Simulation summary

Compound; Case; Method; Remark; Intrinsic coercive field from the path's steepest slope (forward) [MV/cm]; Intrinsic coercive field from the path's steepest slope (backward) [MV/cm]
polar orthorhombic (Pca21) HfO2 with Al on 6.25% of the cation sites and compensating vacancies on 1.56% of the O sites; stress-free, one quasi-random Hf30Al2O63 cell, uniform polarization reversal through the tetragonal structure; PBEsol; "the same calculation in r2SCAN+rVV10 missed its lab check; the tetragonal structure is distorted; real films switch at far lower fields"; 12.0; 8.9
Pca2₁ HfO2 with 6.25% Sr on cation sites and compensating vacancies on 3.12% of O sites, dopants filling adjacent cation planes perpendicular to the b axis in turn; homogeneous switching, Pca2_1 → Pbcm → Pca2_1 with O crossing the cation planes, stress-free Hf30Sr2O62 cell; LDA; "the same calculation in r2SCAN+rVV10 missed its lab check; real films switch at far lower fields"; 25.2; 25.3